When V_As near the Al2O3/GaAs(001) interface (Ga-terminated GaAs) (interface 1 (Al2O3 on the upper cation-terminated (001) face of GaAs), 1.7 Å into GaAs, bonded to 4 Ga) is calculated with HISS (remark: one site in one model; a metastable level in HSE06; the defect moves or rebonds away from this site; includes a wider rearrangement of the stack; not converged with the cell's size; the same calculation in HSE06 missed its lab check), the transition level above valence band of GaAs (0/-1) is 1.13 eV.